Calculated properties

At the r2SCAN on HSE06 geometries level, Co on Y's site in cubic Y2O3 [Ia-3] (charge -2, spin 1, on the Y site with 6 O at a mean 2.28 Å, about C1 symmetry, nucleus: Co with 3 O at 2.01 to 2.09 Å, part of the defect and with the most spin) (remark: transition-metal guests' couplings missed their lab check; the orbital term is left out, and may be large; in a test radical the isotropic part was over 25% off the all-electron value) shows an isotropic ⁵⁹Co hyperfine coupling a of -256 MHz and an axial ⁵⁹Co hyperfine coupling b (A∥ = a + 2b) of -45.0 MHz.

At the PBEsol on HSE06 geometries level, interstitial Co in zinc-blende SiGe [F-43m] (an ordered alloy, charge +1, spin 1, about Td symmetry, nucleus: Co with 4 Si at 2.45 to 2.46 Å and 6 Ge at 2.80 to 2.81 Å, part of the defect and with the most spin) (remark: transition-metal guests' couplings missed their lab check; the orbital term is left out, and may be large) shows an isotropic ⁵⁹Co hyperfine coupling a of -91.9 MHz and an axial ⁵⁹Co hyperfine coupling b (A∥ = a + 2b) of 0.00 MHz.

At the r2SCAN on HSE06 geometries level, a substitutional cobalt impurity at the zirconium site in monoclinic zirconium(IV) oxide [#14] (charge +2, spin 5/2, about C1 symmetry, nucleus: Co with 6 O at 1.73 to 2.18 Å, part of the defect and with the most spin) (remark: transition-metal guests' couplings missed their lab check; a lower, rearranged state exists; the ground state is unsure; the orbital term is left out, and may be large; in a test radical the isotropic part was over 25% off the all-electron value) shows an isotropic ⁵⁹Co hyperfine coupling a of -47.8 MHz and an axial ⁵⁹Co hyperfine coupling b (A∥ = a + 2b) of -22.8 MHz.